DFT results

We ran RPBE//r2SCAN+rVV10 on the reaction O-WCl4* + H2S → O-WCl3(SH)* + HCl (co-reactant's ligand exchange; following O-H* + WCl5 → O-WCl4* + HCl; the grafted W is bonded to one O and one OH of the surface) on hydroxylated α-cristobalite SiO₂(101) with 4.9 single silanols per nm² (1.63 nm² supercell) (remark: r2SCAN+rVV10 missed its lab check on barriers; the saddle may be that of another motion) and found that its activation barrier relative to the adsorbed state is 0.70 eV, its relative energy of the transition state (zero = separated reactants) is 0.17 eV, its reverse activation energy from the adsorbed products is 0.04 eV and its ΔE‡_overall, largest rise from any state to a subsequent one, desorption step included is 0.70 eV.

We ran r2SCAN+rVV10 on rescaled r2SCAN geometries on P trapped at a vacancy of N in TiAlN2 (space group I41/amd) (P next to 3 Al and 3 Ti, including the vacancy's formation, P taken from P2 gas, removed N referred to the pure element) (remark: not checked against measurements) and found that its solution energy E_sol excluding zero-point energy is 4.47 eV and its ΔE_sol (with r2SCAN ZPE correction) is 4.54 eV.

We ran r2SCAN+rVV10//rev-vdW-DF2 on the reaction Ir(acac)(CO)2* → Ir(CH3C(O)CC(CH3)O)(CO)2* + H* on Ir(211) precovered with 5.5 H per nm² (1.82 nm² cell, acac: acetylacetonate) (remark: the same calculation in rev-vdW-DF2 missed its lab check on clean surfaces' barriers; the barrier may be far too high, as the path may not begin at the reactant's lowest pose) and found that its apparent activation barrier, referenced to the gas-phase reactant is -2.80 eV and its coverage-induced shift of the transition-state energy from its clean-surface value, both relative to the gas phase is 1.20 eV.

When an ordered monolayer of the thiol C11H24S (R-SH → RS* + ½ H2, R = undecyl) on bare Al(111) is calculated with r2SCAN+rVV10 on rev-vdW-DF2 geometries (remark: not checked against measurements; a thicker slab binds a little more weakly; a small difference, which magnifies errors), the reaction energy per additional molecule as coverage goes from 3.63 to 4.15 nm⁻² (negative if favourable) is -1.5 eV and the reaction energy per additional molecule as coverage goes from 4.15 to 4.84 nm⁻² (negative if favourable) is -1.4 eV.

When an O vacancy near the interface in Hf₀.₅Zr₀.₅O₂/SiO₂/Si(001) (0.2 Å into the Si from interface 4, the lower (001) face of Si against SiO2, at a site bonded to 2 Si) is calculated with TASK (remark: one site in one model; one charge is only metastable; the same calculation in HSE06 missed its lab check), the (0/-1) charge transition level above the Si VBM is 2.62 eV, the (0/-2) charge transition level above the Si VBM is 1.96 eV and the (-1/-2) charge transition level above the Si VBM is 1.30 eV.

We ran HSE06 on Si on Ga's site with added H near the interface of Si3N4 on the polar faces of GaN (interface 1 (Si₃N₄ on Ga-polar GaN(0001)), 5.9 Å into the GaN) (remark: one site in one model; the passivant doesn't stay bonded at the defect) and found that its integrated spin density in charge state +1 is 1 μ_B and its Hirshfeld spin population of the most spin-polarized atom, Ga, charge state +1 is 0.31 μ_B.

We ran r2SCAN with semicore states on an O atom (bonded to 2 In and 2 Zn at 2.05 to 2.24 Å) in amorphous 5:1:6 indium-gallium-zinc oxide (sample 7, generated by quenching, no defect introduced) (remark: such values missed their lab check; a learned potential made the glass) and found that its NQCC C_Q for ¹⁷O is 4.80 MHz.

When a free-standing 0.42 nm thick (10-10) film of Ni₂Al₃ (space group P-3m1) (4 atomic layers, Al-terminated on both sides, T = 300 K, transport along [1-210]) is calculated with r2SCAN (remark: not checked against measurements; very sensitive to the Fermi level), the width-normalised Sharvin conductance GSh/W is 2.14 G₀/nm, the conductance per unit cross-section in the ballistic limit is 0.399 ×10¹⁵ S/m², the ballistic conductance per area normalized to the bulk value is 0.702 and the σ/σ_bulk (same constant τ) is 0.482.

When a Ga atom (bonded to 5 O; to 4 O without the defect; 3.93 Å from the defect) at an O vacancy (charge +2; the missing O was bonded to 3 Ga; nearest metals Ga at 1.9 Å, Ga at 2.1 Å, Ga at 2.4 Å, Ga at 3.5 Å and Ga at 3.5 Å) in amorphous form of Ga₂O₃ is calculated with r2SCAN (remark: not checked against measurements; a learned potential made the glass; without the cell's charged background, about 0.2 eV higher per unit of positive charge; with the core hole its sign may differ), the initial-state Ga 1s core-level binding energy shift relative to the Ga average in the defect-free film is 0.19 eV and the initial-state Ga 1s core-level binding energy shift relative to the same atom in the defect-free structure is 0.26 eV.

We ran r2SCAN+rVV10 on rev-vdW-DF2 geometries on an ordered monolayer of the thiol C7H8S (R-SH → RS* + H*, R = benzyl, H* on a surface anion) on (001) face of bare monoclinic WO₃ (coverage 3.69 molecules nm⁻², 2 per surface cell) (remark: this kind of calculation missed its lab check; such changes were mostly too negative; protons moved, so the layer isn't quite the equation's product) and found that its Φ_coated − Φ_uncoated (step in E_vac at zero band bending) is -2.03 eV.

When 2H-WSe₂ (P63/mmc) with 12.5% of the W atoms replaced by Re (2.0×10²¹ cm⁻³) (3D bulk layered phase, charge-neutral ordered dopants, undoped r2SCAN+rVV10 cell, mm2 dopant site, no spin-orbit) is calculated with HSE06 on r2SCAN+rVV10 geometries (remark: not checked against measurements; another form is close in energy, and other methods may prefer it; its carriers are neither clearly free nor bound), the valence-band shift ΔEv relative to the undoped crystal, aligned at the host cores is -0.121 eV, the VBM spectral weight is 93 % and the VBM weight on Re is 7.6 %.

When substitutional iron on the gallium site paired with interstitial fluorine in wurtzite gallium nitride (charge -1, spin 5/2, about Cs symmetry, nucleus: N with 3 Ga at 1.90 to 1.99 Å and 1 Fe at 2.04 Å, 2.04 Å from the atom with the most spin, mean of 2 alike) is calculated with HSE06, the PAW-sphere p spin population of the atom is 0.098 electrons.